We ran r2SCAN+U on LaCrO3 (Pnma) and found that its weak magnetisation μ0M is 7.4 mT.

When half-Heusler MnPdSb is calculated with DFT-r2SCAN, the formation energy is -0.2 eV per atom.

We ran r2SCAN+U on LiAgFeF6 (C2, monoclinic) and found that its magnetic moment is 0.0 μB per atom.

We ran r2SCAN+rVV10 on RbAuI2 (C2/c, monoclinic) and found that its magnetic moment is 0.0 μB per atom.